Simulation summary

TiCuAu8 (C2/m) | LDA | mean density of states in a window of roughly ±0.4 eV centred on EF: 0.450 states/eV per atom
Co3Ga (No. 221) | SCAN | mean density of states in a window of roughly ±0.4 eV centred on EF: 1.127 states/eV per atom | near-EF spin polarization: -71.80 % | maximum site-projected spin moment: 1.587 Bohr magnetons
TaW3N4 (No. 25) | BEEF-vdW | mean density of states in a window of roughly ±0.4 eV centred on EF: 0.456 states/eV per atom
Zr2TaC2 (C2/c) | r2SCAN+SOC | mean density of states in a window of roughly ±0.4 eV centred on EF: 0.367 states/eV per atom
La2Rh4Ge3Si (No. 115), neutral vacancy on the lanthanum sublattice, 30-atom supercell | PBEsol | mean density of states in a window of roughly ±0.4 eV centred on EF: 0.576 states/eV per atom
W2TiVO8 (No. 25) | WC | mean density of states in a window of roughly ±0.4 eV centred on EF: 0.505 states/eV per atom | near-EF spin polarization: 19.80 % | maximum site-projected spin moment: 2.103 Bohr magnetons
RhIn6 (P4/mmm), Zn substituting for In (site 1 of 3), 4.17% Zn | HSE06 | mean density of states in a window of roughly ±0.4 eV centred on EF: 0.365 states/eV per atom
4H(b)-TaSe2, tantalum-site gold (site 2 of 2), substitution level 1/12 | HISS | mean density of states in a window of roughly ±0.4 eV centred on EF: 0.413 states/eV per atom